Simulation summary

crystal, symmetry, case, functional, result
orthorhombic YPd, Cmcm, -, MACE-MPA-0 (machine-learned potential), bulk modulus B_0 80 GPa
triclinic Co3RuNi4Si4, P-1, -1% biaxial strain in the (100) plane, DFT (r2SCAN), density of states N(E) averaged over approximately E_F ± 0.4 eV 0.749 states/eV per atom; E_strain 2.344 meV atom⁻¹; avg. in-plane stress (+ = tension) -3.488 GPa